formula; symmetry; case; method; remark; result
Y5GaAl4; P4/mmm; -; DFT-PBEsol; without LO-TO splitting; top optical phonon 238 cm⁻¹
Ga8As7Sb; P3m1; -; DFT-HSE06; -; "calculated widest gap near the Fermi level 0.498 eV; calculated gap between filled and empty levels 0.498 eV"
(110) orthorhombic Ag7 Al3 surface; Pmm2; film 7.1 angstroms in thickness; DFT-PBEsol; -; work function 4.6 eV
monoclinic Ag2 Cu2 La1 Si2; P2/m; -; OFR2; -; density of states within about 0.4 eV of the Fermi level 0.344 states/eV per atom
orthorhombic Cd1 Hg3 S1 Te3; Pmm2; gallium on the cadmium site, substitution level 1/4; r2SCAN+D4; doubtful: it includes the strain energy of another functional's geometry; substitution energy 0.7 eV
tetragonal Ca2 Sr1 Zn3; P4/mmm; -; MACE-MPA-0 (machine-learned potential); -; volume 27 Å³ per atom
(11-20) rhombohedral Cd1 Cl6 Sn1 surface; R-3; film 9.4 angstroms in thickness; HSE12; -; calculated band gap 2.9 eV
(101) tetragonal Ir1 Mg5 Pd4 surface; P4/mmm; film 9.3 angstroms in thickness; DFT-r2SCAN; -; surface energy 1.7 J/m²
NbW2; Cmmm; (010) surface, 13.5 Å film; SOGGA; -; density of states within about 0.2 eV of the Fermi level 0.677 states/eV per atom
monoclinic Au1 Ba4 Pd1; C2/c; -; HISS; -; calculated band gap 0.0 eV
TaMo; C2/m; (100) surface, 15.9 Å film; DFT (LDA); -; work function 4.2 eV
(10-11) trigonal Cr2 Mn1 surface; P-3m1; film 9.9 angstroms in thickness; r2SCAN+rVV10; -; density of states within about 0.2 eV of the Fermi level 1.230 states/eV per atom
rhombohedral Cl2 Ge1 Y2; R-3m; neutral interstitial hydrogen atom, supercell of 35 atoms; DFT (LDA); -; calculated gap between filled and empty levels 0.000 eV
(001) monoclinic InNbO4 surface; -; film 7.7 angstroms in thickness; optB86b-vdW; -; electron affinity 4.1 eV
Sr3PtGa3Ge2; P31m; neutral Sr vacancy, 27-atom cell, from the pure elements; DFT-r2SCAN; -; defect formation energy 2.9 eV
Mg6Si2N; Fm-3m; -; DFT-PBEsol; -; energy of formation -0.3 eV per atom